DFT results

[harmonic transition-state theory on rev-vdW-DF2] surface reaction SiH3SiH2SiH2(a) → SiH2SiH2(a) + SiH3(a) on ZrSi2(021) terminated by Si (cell with c < a < b) (remark: this method missed its lab check on barriers): log10 of the forward rate constant in s⁻¹ (200 °C) = 8.2, log10 of the forward rate constant in s⁻¹ (300 °C) = 9.0, log10 of the forward rate constant in s⁻¹ (400 °C) = 9.6, log10 of the backward rate constant in s⁻¹ (300 °C, per site at unit coverages) = -4.5
[HSE06 on r2SCAN geometries] amorphous InGaZnO4 quenched at 270 K/ps, Zn atom (bonded to 4 O; to 3 O without the defect; 3.82 Å from the defect) at interstitial H (charge -1; as H on metal; nearest metals Zn at 1.6 Å, Zn at 1.8 Å, In at 2.7 Å, Zn at 3.2 Å and Zn at 3.6 Å) (remark: such values missed their lab check; a learned potential made the glass; the structure isn't a minimum in HSE06; usually not the lowest form at this charge): quadrupole coupling C_Q of ⁶⁷Zn = 47.0 MHz
[PBEsol on r2SCAN+rVV10 geometries] Sr-site-substituted SrTiO3 in the perovskite structure (3 Ba per 4 f.u.), lowest arrangement found, (001) film clamped to the lattice of SrMoO3, space group Pm, pseudocubic axes a ≤ b (remark: not checked against measurements; for one orientation of the dopants): mean Born effective charge of Ba along a = 2.77 e, mean Born effective charge of Ba along b = 2.77 e, mean Born effective charge of Ba along c = 2.80 e, mean Born effective charge of Sr along a = 2.59 e, mean Born effective charge of Sr along b = 2.59 e, mean Born effective charge of Sr along c = 2.63 e
[ωB97M-V//ωB97X-D3(BJ)] gas-phase abstraction Ir(MeCp)(chd) + H → Ir(cyclo[CH2CHCHCHCHCH])(MeCp) + H2, chd: 1,3-cyclohexadiene (remark: this method missed its lab check on transition metals' reaction enthalpies): reaction enthalpy at 298 K = -54.9 kJ/mol, Gibbs energy of reaction at 100 °C and 1 bar = -64.5 kJ/mol, Gibbs energy of reaction at 200 °C and 1 bar = -67.5 kJ/mol, Gibbs energy of reaction at 300 °C and 1 bar = -70.7 kJ/mol, Gibbs energy of reaction at 400 °C and 1 bar = -74.0 kJ/mol
[r2SCAN ΔSCF on r2SCAN+rVV10 geometries] gaseous (diethylamino)silane (SiH3(NEt2)), C atom (bonded to 3 H and C; one of 2 alike), single molecule in vacuum: core-level C 1s binding energy (from the vacuum level, calibrated to one measured line) = 290.48 eV, core-level C 1s binding-energy shift (relative to C bonded to 4 H in gaseous CH4) = -0.36 eV, initial-state part of the C 1s shift (relative to C bonded to 4 H in gaseous CH4) = 0.32 eV, final-state (screening) part of the C 1s shift (relative to C bonded to 4 H in gaseous CH4) = -0.68 eV
[HSE06] c-Si, interstitial ruthenium (Ru_i), charge +1, spin 1/2, about D2d symmetry, nucleus: Ru with 10 Si at 2.44 to 2.77 Å, part of the defect and with the most spin (remark: transition-metal guests' couplings missed their lab check; the orbital term is left out, and may be large): principal ¹⁰¹Ru hyperfine value (smallest in size) = 15.6 MHz, principal ¹⁰¹Ru hyperfine value (middle in size) = 74.3 MHz, principal ¹⁰¹Ru hyperfine value (largest in size) = 74.3 MHz, core-polarization part of the isotropic ¹⁰¹Ru hyperfine coupling = 15.1 MHz
[transition-state theory on optB88-vdW//r2SCAN+rVV10] Ta(110) (clean surface), reaction BuSH → SBu* + H* (by S-H scission; BuSH = butanethiol), A = 1.23 nm², P = 10 Pa (remark: r2SCAN+rVV10 missed its lab check on sticking probabilities; an upper limit; no saddle was found): log10 of the reaction probability per collision (250 °C) = 0.0
[HSE06] 3C-SiC (space group F-43m, #216), fluorine-on-carbon substitution (FC), 3C polytype, charge +2, spin 1/2, about C3v symmetry, nucleus: C with 4 Si at 1.87 to 1.89 Å, 4.53 Å from the atom with the most spin, mean of 3 alike (remark: probably depends on the cell's size): isotropic ¹³C hyperfine coupling a = 16.3 MHz, axial ¹³C hyperfine coupling b (A∥ = a + 2b) = 0.23 MHz, net spin on the atom (in its Voronoi cell) = 0.005 electrons, net s spin on the atom (in its PAW sphere) = 0.002 electrons, net p spin on the atom (in its PAW sphere) = 0.001 electrons